{"compound": "In-Ga-Zn oxide (amorphous, 2:1:3 metal atomic ratio)", "system": "O atom (bonded to 2 In, 1 Ga and 1 Zn; 2.95 Å from the defect) at interstitial H (charge +1; as a hydroxyl; nearest metals Zn at 2.3 Å, Ga at 2.5 Å, Ga at 2.6 Å, In at 2.6 Å and In at 2.9 Å)", "method": "HSE06 on r²SCAN geometries", "remark": "such values missed their lab check; a learned potential made the glass", "oxygen-17 quadrupolar coupling C_Q [MHz]": 0.96}